- CsNi2Se3 in R-3m: r2SCAN, of the electrons alone, at long wavelengths birefringence 1.808, refractive index 3.540